DFT results

compound	symmetry	case	functional	remark	result
rutile-type iridium(IV) oxide	-	(110)-oriented surface, 6.3-Å-thick slab	r2SCAN+D3(BJ)	-	density of states within about 0.2 eV of the Fermi level 0.569 states/eV per atom
monoclinic Ni2GeSi	No. 11	(010)-oriented surface, 3.4-Å-thick slab	DFT (PBEsol)	doubtful: the k-mesh, or the interpolation on it, may be too coarse	density of states within about 0.2 eV of the Fermi level 0.612 states/eV per atom
TiNbN2	P-6m2	(11-20) surface, 5.8 Å film	DFT (PBEsol)	-	density of states within about 0.2 eV of the Fermi level 0.642 states/eV per atom
gamma′-Cu3Al	-	(100)-oriented surface, 4.2-Å-thick slab	DFT-LDA	-	density of states within about 0.2 eV of the Fermi level 0.427 states/eV per atom
iron monosilicide (FeSi)	-	(10-10)-oriented slab, thickness: approx. 7 Å	vdW-DF-cx	-	density of states within about 0.2 eV of the Fermi level 0.954 states/eV per atom; spin polarisation near the Fermi level -4.38 %; largest spin moment on one atom 0.860 μB
VCrAs2	Pmc21	(010) surface, 12.3 Å film	DFT (PBEsol)	-	density of states within about 0.2 eV of the Fermi level 0.721 states/eV per atom
tetragonal W2Mo	No. 139	(001)-oriented surface, 9.4-Å-thick slab	r2SCAN meta-GGA	-	density of states within about 0.2 eV of the Fermi level 0.992 states/eV per atom
orthorhombic MgPb	No. 51	(100)-oriented surface, 16.0-Å-thick slab	PBE+D3(BJ)	doubtful: the cells may differ in a second way, such as a distortion that only some of them made, so their differences needn't come from the stated change	density of states within about 0.2 eV of the Fermi level 0.378 states/eV per atom
tetragonal CuSnO2	No. 99	isolated sheet, 1 layer thick	LDA+U	doubtful	density of states within about 0.2 eV of the Fermi level 0.305 states/eV per atom
RhPtAl2	P4/mmm	(110) surface, 8.8 Å film	DFT (PBE)	-	density of states within about 0.2 eV of the Fermi level 0.325 states/eV per atom
hexagonal RhCo	No. 187	(11-20)-oriented surface, 6.6-Å-thick slab	DFT (PBE)	-	density of states within about 0.2 eV of the Fermi level 1.299 states/eV per atom; spin polarisation near the Fermi level -41.86 %; largest spin moment on one atom 2.086 μB
orthorhombic FePtNi2	No. 47	(110)-oriented surface, 8.4-Å-thick slab	r2SCAN meta-GGA	-	density of states within about 0.2 eV of the Fermi level 0.857 states/eV per atom; spin polarisation near the Fermi level -60.27 %; largest spin moment on one atom 3.266 μB